Simulation summary

The recoil ejection of SiCl2 from the surface of surface formed when 8.5 Cl atoms per nm² are added to clean Si(100) with p(2×2) dimer buckling (kick along the outward normal to the group SiCl2 as a whole, which has 2 Si-Si bonds to the surface and whose Si lies 3.57 Å below the highest atom, 1.18 nm² cell at 0 K, one trajectory after a recoil of 6.226 eV) was studied in r2SCAN molecular dynamics, where its perpendicular kinetic energy E_⊥ of SiCl2 at 15.65 fs equals 5.29 eV, its perpendicular kinetic energy E_⊥ of SiCl2 at 32.38 fs equals 3.63 eV, its perpendicular kinetic energy E_⊥ of SiCl2 at 56.02 fs equals 1.74 eV, its perpendicular kinetic energy E_⊥ of SiCl2 at 91.79 fs equals 0.26 eV, its perpendicular kinetic energy E_⊥ of SiCl2 at 203.08 fs equals 0.12 eV and its perpendicular kinetic energy E_⊥ of SiCl2 at 310.4 fs equals 0.12 eV.